First-principles data

Q: What does HSE06 on r2SCAN geometries give for a Zn atom (bonded to 4 O; 3.05 Å from the defect) at an O vacancy (charge +2; the missing O was bonded to 1 In and 3 Zn; nearest metals Zn at 1.9 Å, In at 2.6 Å, Zn at 2.7 Å, Zn at 2.7 Å and Zn at 3.1 Å) in amorphous In-Zn-O with In:Zn = 1:3 (remark: such values missed their lab check; a learned potential made the glass)?
A: The quadrupole coupling C_Q of ⁶⁷Zn is 36.6 MHz.

Task: estimate the LAK on r2SCAN geometries result for a Zn atom (bonded to 4 O; 3.24 Å from the defect) at interstitial H (charge -1; as H on metal; nearest metals In at 1.9 Å, In at 1.9 Å, In at 3.1 Å, Zn at 3.1 Å and Zn at 3.2 Å) in amorphous In-Zn-O with In:Zn = 1:2 (remark: such values missed their lab check; a learned potential made the glass; usually not the lowest form at this charge).
Answer: quadrupole coupling C_Q of ⁶⁷Zn -19.2 MHz

Q: What does DFT-r2SCAN give for a Zn atom (with a share of the trapped electrons; neighbours O at 1.98, 2.04 and 2.05 Å; nearest metal Ga at 2.38 Å; 3.55 Å from the defect) at interstitial H (charge -1; as a hydroxyl; nearest metals Zn at 2.4 Å, Ga at 2.5 Å, Zn at 2.5 Å, Zn at 2.5 Å and Ga at 3.0 Å) in amorphous Ga-Zn-O with Ga:Zn = 1:2 (remark: such values missed their lab check; a learned potential made the glass; metals trap two of the electrons, and in HSE06 such forms are almost never as stable as charge +1)?
A: The quadrupole coupling C_Q of ⁶⁷Zn is -22.5 MHz and the field-gradient asymmetry η is 0.65.

Q: What does HSE06 on r2SCAN geometries give for a Zn atom (bonded to 4 O at 1.92 to 2.14 Å) in amorphous 2:1:1 indium-gallium-zinc oxide (pristine structure from quench run 4) (remark: such values missed their lab check; a learned potential made the glass)?
A: The quadrupole coupling C_Q of ⁶⁷Zn is 21.7 MHz.

Q: What does DFT-r2SCAN give for a Zn atom (bonded to 4 O at 1.92 to 2.12 Å) in amorphous In-Zn-O with In:Zn = 1:1 (pristine structure from quench run 4) (remark: such values missed their lab check; a learned potential made the glass)?
A: The quadrupole coupling C_Q of ⁶⁷Zn is 23.1 MHz and the field-gradient asymmetry η is 0.73.

Q: What does DFT-r2SCAN give for a Zn atom (bonded to 4 O; to 5 O without the defect; 3.74 Å from the defect) at interstitial H (charge -1; as a hydroxyl; nearest metals Ga at 2.4 Å, Ga at 2.4 Å, Ga at 2.5 Å, In at 2.7 Å and In at 2.9 Å) in amorphous 1:4:1 indium-gallium-zinc oxide (remark: such values missed their lab check; a learned potential made the glass; metals trap two of the electrons, and in HSE06 such forms are almost never as stable as charge +1; includes a lasting rearrangement of the glass)?
A: The quadrupole coupling C_Q of ⁶⁷Zn is 16.2 MHz and the field-gradient asymmetry η is 0.30.

Task: estimate the HSE06 on r2SCAN geometries result for a Zn atom (bonded to 4 O; 3.36 Å from the defect) at interstitial H (charge +1; as a hydroxyl; nearest metals Zn at 2.4 Å, Zn at 2.6 Å, In at 2.7 Å, In at 2.9 Å and Zn at 3.0 Å) in amorphous 5:1:6 indium-gallium-zinc oxide (remark: such values missed their lab check; a learned potential made the glass).
Answer: quadrupole coupling C_Q of ⁶⁷Zn 28.0 MHz

Task: estimate the LAK on r2SCAN geometries result for a Zn atom (bonded to 4 O; 3.81 Å from the defect) at an O vacancy holding one H (charge -1; as H on metal; the missing O was bonded to 1 In and 2 Zn; nearest metals Zn at 1.9 Å, Zn at 2.3 Å, Zn at 2.9 Å, In at 2.9 Å and Zn at 3.3 Å) in amorphous 1:1:2 indium-gallium-zinc oxide (remark: such values missed their lab check; a learned potential made the glass; it may ionize in a larger cell; metals trap two of the electrons, and in HSE06 such forms are almost never as stable as charge +1; includes a lasting rearrangement of the glass; the sign means little, as η is near 1).
Answer: quadrupole coupling C_Q of ⁶⁷Zn 20.1 MHz

Q: What does HSE06 on r2SCAN geometries give for a Zn atom (bonded to 5 O; 3.96 Å from the defect) at an O vacancy (charge +2; the missing O was bonded to 1 In, 2 Ga and 1 Zn; nearest metals Ga at 2.1 Å, Ga at 2.2 Å, In at 2.5 Å, Zn at 2.8 Å and Ga at 3.7 Å) in low-density non-crystalline InGaZnO4 (mass density 5.53 g/cm³) (remark: such values missed their lab check; a learned potential made the glass)?
A: The quadrupole coupling C_Q of ⁶⁷Zn is 35.1 MHz.

Task: estimate the DFT-r2SCAN result for a Zn atom (bonded to 4 O; 3.99 Å from the defect) at interstitial H (charge -1; as a hydroxyl; nearest metals Ga at 2.4 Å, Zn at 2.5 Å, Zn at 2.6 Å, Zn at 2.7 Å and Ga at 2.9 Å) in amorphous In-Ga-Zn oxide (In:Ga:Zn = 1:3:6) (remark: such values missed their lab check; a learned potential made the glass; metals trap two of the electrons, and in HSE06 such forms are almost never as stable as charge +1; includes a lasting rearrangement of the glass).
Answer: quadrupole coupling C_Q of ⁶⁷Zn -12.4 MHz and field-gradient asymmetry η 0.31

Task: estimate the HSE06 on r2SCAN geometries result for a Zn atom (bonded to 4 O; 2.49 Å from the defect) at interstitial H (charge +1; as a hydroxyl; nearest metals Zn at 2.2 Å, Zn at 2.4 Å, Ga at 2.4 Å, Zn at 2.5 Å and Zn at 2.5 Å) in amorphous In-Ga-Zn oxide (In:Ga:Zn = 1:3:2) (remark: such values missed their lab check; a learned potential made the glass).
Answer: quadrupole coupling C_Q of ⁶⁷Zn 26.4 MHz

Task: estimate the LAK on r2SCAN geometries result for a Zn atom (bonded to 4 O; 3.73 Å from the defect) at interstitial H (charge +1; as a hydroxyl; nearest metals Zn at 2.4 Å, Zn at 2.5 Å, In at 2.8 Å, Ga at 3.0 Å and In at 3.1 Å) in amorphous In-Ga-Zn oxide (In:Ga:Zn = 2:1:2) (remark: such values missed their lab check; a learned potential made the glass).
Answer: quadrupole coupling C_Q of ⁶⁷Zn -22.5 MHz

Task: estimate the HSE06 on r2SCAN geometries result for a Zn atom (bonded to 5 O; 2.95 Å from the defect) at interstitial H (charge -1; as a hydroxyl; nearest metals In at 2.6 Å, In at 2.8 Å, Zn at 2.8 Å, In at 2.9 Å and Zn at 3.0 Å) in amorphous 4:2:3 indium-gallium-zinc oxide (remark: such values missed their lab check; a learned potential made the glass; it may ionize in a larger cell; metals trap two of the electrons, and in HSE06 such forms are almost never as stable as charge +1; the sign means little, as η is near 1).
Answer: quadrupole coupling C_Q of ⁶⁷Zn 12.0 MHz

Task: estimate the LAK on r2SCAN geometries result for a Zn atom (bonded to 4 O; 3.81 Å from the defect) at an O vacancy holding two H (charge 0; as two H on metals; the missing O was bonded to 1 Ga and 2 Zn; nearest metals Zn at 1.8 Å, Zn at 1.9 Å, Ga at 2.4 Å, Zn at 3.3 Å and Ga at 3.3 Å) in amorphous 1:1:4 indium-gallium-zinc oxide (remark: such values missed their lab check; a learned potential made the glass).
Answer: quadrupole coupling C_Q of ⁶⁷Zn 15.2 MHz

Q: What does HSE06 on r2SCAN geometries give for a Zn atom (bonded to 4 O; to 5 O without the defect; 2.26 Å from the defect) at an O vacancy holding two H (charge +2; as one H on metal and a hydroxyl; the missing O was bonded to 2 In and 1 Zn; nearest metals In at 2.0 Å, In at 2.1 Å, Zn at 2.3 Å, In at 3.2 Å and Zn at 3.3 Å) in amorphous 5:1:3 indium-gallium-zinc oxide (remark: such values missed their lab check; a learned potential made the glass)?
A: The quadrupole coupling C_Q of ⁶⁷Zn is -28.2 MHz.

Task: estimate the LAK on r2SCAN geometries result for a Zn atom (bonded to 4 O; 3.74 Å from the defect) at interstitial H (charge -1; as H on metal; nearest metals Zn at 1.7 Å, Zn at 1.9 Å, Zn at 2.3 Å, Zn at 2.8 Å and Zn at 3.0 Å) in amorphous Ga-Zn-O with Ga:Zn = 1:1 (remark: such values missed their lab check; a learned potential made the glass; usually not the lowest form at this charge; includes a lasting rearrangement of the glass; the sign means little, as η is near 1).
Answer: quadrupole coupling C_Q of ⁶⁷Zn -21.4 MHz